AuBe (P213)
functional: DFT-PBE
magnetization M: 0.0 μ_B/atom

Cs3Cr2Cl9 (R3m)
functional: DFT-r2SCAN
ρ_calc: 3.32 g/cm³
energy above the lowest-energy combination of other phases: 7 meV per atom
cohesive energy (E_coh): 3.41 eV atom⁻¹